Within DD-RSH-CAM, Ca₂P₂O₇ [C2/m, no. 12] is found to have a calculated lowest direct bandgap of 10.11 eV.